Simulation summary

r2SCAN meta-GGA run on W at the Σ9 (221)[1-10] symmetric tilt grain boundary in bcc Mo, substituting on the most compressed Mo site, one solute atom per 0.89 nm² (remark: this method missed its lab check) finished: E_seg relative to a substitutional site in bulk Mo (negative if bound) = 0.19 eV